The v_Si-Zn_Si associate in Si (elemental silicon) (charge -1, spin 1/2, about Cs symmetry, nucleus: Si with 3 Si at 2.35 to 2.39 Å and 1 Zn at 2.73 Å, 5.51 Å from the atom with the most spin) was studied in HSE06 (remark: the isotropic part lacks core polarization), where its A_iso(²⁹Si) equals -237 MHz and its b(²⁹Si) (A∥ = a + 2b) equals -20.5 MHz.
Within HSE06, the point defect Fe_i in 4H-carborundum (4H polytype, charge 0, spin 1, about C3v symmetry, nucleus: Si with 4 C at 1.81 to 1.89 Å, 3.86 Å from the atom with the most spin, mean of 3 alike) (remark: the isotropic part lacks core polarization) is found to have an A_iso(²⁹Si) of -12.7 MHz and a b(²⁹Si) (A∥ = a + 2b) of -1.14 MHz.